compound & space group & functional & remark & result \\
\hline
RbZn₂SbTe & I4mm & HSE06 & - & magnetic moment per atom 0.00 Bohr magnetons per atom \\
HoCuSnCl₆ & R-3 & r2SCAN & - & high-frequency dielectric constant ε∞ 3.38; lowest optical phonon frequency at Γ 18 cm⁻¹; highest optical phonon frequency for q → 0 including the nonanalytic term 301 cm⁻¹; mean wavenumber of the polar vibrational modes 94 cm⁻¹ \\
Pb₂GeI₂Cl₄ & I4/mmm & r2SCAN+rVV10 & - & computed smallest valence-to-conduction band separation at the same k-point 2.88 eV \\
strontium lanthanum gallate & I4mm & HSE06 & - & computed smallest valence-to-conduction band separation at the same k-point 5.02 eV \\
SrB2C2 & I4/mcm & r2SCAN & - & ρ 3.73 g cm⁻³; E_compound − E_competing phases -38 meV atom⁻¹; energy of cohesion 6.26 eV/atom \\
Sr₂Pt₂Be & Immm & r2SCAN & - & magnetic moment per atom 0.00 Bohr magnetons per atom \\
Sc2OCl2 & R-3m & r2SCAN+rVV10 & the magnetic order is undecided & magnetic moment per atom 0.17 Bohr magnetons per atom \\
Mg6V4As2O21 & C2/m & r2SCAN & - & mean atomic volume 12.0 A^3/atom \\
YGaI & R-3m & r2SCAN+rVV10 & - & formation energy per atom -1.22 eV/atom \\
Tl₂CdBr₈ & P-3 & rev-vdW-DF2 & - & computed VBM–CBM gap 0.83 eV \\
lithium orthotantalate & C2/m & r2SCAN & - & formation energy per atom -2.71 eV/atom \\
ordered K₀.₅Na₁.₅SO₄ & P-3 & a learned potential, harmonic, on a structure that the potential relaxed and DFT didn't & - & wavenumber of the lowest-lying q = 0 optical phonon computed with an ML potential (negative for an unstable mode) 75 cm⁻¹; ω_max(Γ) (MLIP, no LO-TO splitting) 1234 cm⁻¹; lowest phonon frequency at cell-doubling wavevectors from a machine-learning potential (negative if imaginary) -12 cm⁻¹; MLIP maximum phonon frequency 1281 cm⁻¹ \\